DFT results

When α-InCl is calculated with r2SCAN+rVV10, the shear modulus is 6 GPa and the Young's modulus is 16 GPa.
When Co<sub>8</sub>(TeO<sub>4</sub>)(SO<sub>4</sub>)<sub>7</sub> in No. 6 is calculated with r2SCAN+U, the largest atomic moment is 2.63 μB, the magnetisation is 0.00 T and the lead of parallel spins over the best other order is -6 meV per magnetic atom.
We ran r2SCAN on Ca5Sn2As6 in C2/m and found that its volume is 28 Å³/atom.
We ran r2SCAN on the Cd<sub>2</sub>Cr<sub>3</sub>IrS<sub>8</sub> (210) surface in No. 212 and found that its surface energy is 1.0 J/m2.